DFT results

r2SCAN meta-GGA gives Ti$_{6}$CN$_{2}$ [No. 136] a Tc with μ* = 0.10 of 0.35 K and a Tc with μ* = 0.16 of 0.00 K.
r2SCAN meta-GGA predicts that SrYPt$_{2}$As$_{2}$ [No. 194] has a Tc with μ* = 0.10 of 0.65 K and a Tc with μ* = 0.16 of 0.12 K.
PBEsol + spin-orbit coupling predicts that Ta$_{4}$NiP [No. 124] has a Tc with μ* = 0.10 of 3.0 K and a Tc with μ* = 0.16 of 1.1 K.
r2SCAN meta-GGA gives Li$_{2}$IrIn [No. 216] a Tc with μ* = 0.10 of 0.00 K and a Tc with μ* = 0.16 of 0.00 K.